Simulation summary

PBEsol on HSE06 geometries gives O on P's site next to a vacancy of Ga in zinc-blende GaP (F-43m) (charge -1, spin 1/2, about C1 symmetry, nucleus: P with 3 Ga at 2.32 to 2.36 Å, 3.44 Å from the atom with the most spin) (remark: the isotropic part lacks core polarization; in a test radical the isotropic part was over 25% off the all-electron value) an isotropic ³¹P hyperfine coupling constant of 372 MHz and a ³¹P anisotropic hyperfine coupling constant b (A∥ = a + 2b) of 77.7 MHz.